Simulation summary

formula & symmetry & system & method & remark & result \\
\hline
h-BN & - & lithium-for-boron substitution, Δμi = 0 for all elements, relative to the elemental phases & HSE & not checked against measurements & defect formation energy ΔHD,q (q = +1, EF = EV) 6.65 eV \\
bulk solid BaF₂ & Fm-3m & etch reaction BaF2(s) + PMe3(g) → BaF2(PMe3)(g) & RPBE//r2SCAN+rVV10 & only r2SCAN+rVV10 has a lab check's verdict & overall reaction energy, normalized per atom removed 2.45 eV \\